{"formula": "reaction Ir(EtCp)(chd)* + H* → Ir(chd)* + EtCpH* on Ir(211)", "case": "EtCpH: 1-ethylcyclopentadiene, chd: 1,3-cyclohexadiene", "xc": "optB88-vdW//rev-vdW-DF2", "remark": "the same calculation in rev-vdW-DF2 missed its lab check; an adsorbate's ring lies on the surface, and has nearly left its metal; close to its periodic image, so may depend on the cell's size; a lower path, on which other bonds change too, may exist; a much lower path may exist; only an estimate, as no saddle converged", "activation barrier from the separately adsorbed reactants [eV]": 2.10}
{"formula": "the reaction cyclo[CCH2CHCHCCHCHCH]* + O* → cyclo[CCHCHCHCCHCHCH]* + OH* on Rh(100)", "xc": "optB88-vdW//rev-vdW-DF2", "remark": "the same calculation in rev-vdW-DF2 missed its lab check", "activation barrier from the separately adsorbed reactants [eV]": 0.94}
{"formula": "reaction Ru(hfac)(a) + H(a) → Ru(a) + Hhfac(a) on Ru(0001)", "case": "Hhfac: hexafluoroacetylacetone (enol), hfac: hexafluoroacetylacetonate", "xc": "optB88-vdW//rev-vdW-DF2", "remark": "the same calculation in rev-vdW-DF2 missed its lab check; the barrier may be far too high, as the path may not begin at the reactant's lowest pose; an earlier saddle may be higher", "activation barrier from the separately adsorbed reactants [eV]": 1.46}